h-BN (space group P63/mmc), interstitial H, at the measured lattice, charge -1, atom: N with 3 B at 1.42 to 1.54 Å, 2.2 Å from the defect by r2SCAN => Bader charge of N (ground state) -2.20 e, change in the Bader charge of N (from the perfect crystal) 0.02 e
p(2×1)-O/Mo(110) (0.5 ML, threefold hollow), N atom (bonded to 5 Mo of the surface) of reacted NF3 (split into N (on Mo) and 3 × F (on Mo)), coverage 0.89 per nm² by r2SCAN on r2SCAN+rVV10 geometries (remark: other products may be lower) => Bader charge of N (ground state) -1.42 e, Bader charge of N (with the core hole, counting its charge) -1.26 e, adsorbate's gain of Bader electrons with the core hole (which overstates the charge transfer) 0.86
β-Si₃N₄, complex formed by B at the Si position and an interstitial H atom (B_Si–Hᵢ), charge 0 by r2SCAN => Bader charge of N (one atom 1.5 Å from the defect's centre) -2.27 e, Bader charge of N (one atom 1.6 Å from the defect's centre) -2.00 e, Bader charge of N (one atom 1.9 Å from the defect's centre) -2.28 e, Bader charge of N (one atom 2.2 Å from the defect's centre) -2.27 e, Bader charge of Si (one atom 2.4 Å from the defect's centre) 3.07 e, Bader charge of N (one atom 2.8 Å from the defect's centre) -2.30 e
additional N atom in a-Ta₃₆Si₁₄N₅₀, in one cell, at the most stable site, with nearby atoms Si 1.74, Si 1.79, Ta 2.16, Ta 2.18 Å away by r2SCAN (remark: a learned potential made the glass) => Bader charge of N -2.11 e, rough partial volume of N 1.3 Å³, largest displacement of a host atom (one of Si) 0.37 Å
α-cristobalite SiO2(101) with 4.9 single silanols per nm², N atom (in C12H31MoN4; bonded to H, C and Mo; accepting an H bond from O) of the adsorbed product of the step O-H* + Mo(NtBu)2(NMe2)2 → O-Mo(NtBu)(NHtBu)(NMe2)2*, coverage 0.61 per nm² by r2SCAN on r2SCAN+rVV10 geometries (remark: the product may have lower forms) => Bader charge of N (ground state) -1.22 e, Bader charge of N (with the core hole, counting its charge) -1.21 e, adsorbate's gain of Bader electrons with the core hole (which overstates the charge transfer) 0.11
amorphous SiO₂ layer between (001)-oriented TiN electrodes with an additional 1.7 oxygen atoms per square nanometre, N atom (bonded to 6 Ti at 2.01 to 2.13 Å; 3.0 Å from the defect's centre; 4.2 Å into the electrode from the electrode's outer plane) at an N vacancy (4.2 Å into the electrode from the electrode's outer plane) in a stack by r2SCAN (remark: one small model of the interface) => Bader charge of N (ground state) -1.86 e
hydroxylated wurtzite ZnO(0001), with 5.6 bridging OH per nm², N atom (bonded to 2 H and C, and to Zn of the surface; donating 2 H bonds to O) of intact adsorbed aniline, coverage 0.92 per nm² by r2SCAN on r2SCAN+rVV10 geometries (remark: the slab has an unscreened polarization field; a bond of the surface opens) => Bader charge of N (ground state) -1.37 e, Bader charge of N (with the core hole, counting its charge) -1.33 e, adsorbate's gain of Bader electrons with the core hole (which overstates the charge transfer) 0.23
o-Hf₀.₅Zr₀.₅O₂ layer with a TiN(111) electrode on each side, N atom (bonded to 3 Ti at 2.10 to 2.15 Å and 2 Zr at 2.15 to 2.19 Å; 3.6 Å from the defect's centre; 1.3 Å outside the electrode's outer plane that the polarization points towards) at Al on Ti's site (in the electrode's outer plane that the polarization points towards) in a stack by r2SCAN (remark: one small model of the interface; includes a wider rearrangement of the stack; atoms move off their sites; the stack's own moments are left out) => Bader charge of N (ground state) -1.83 e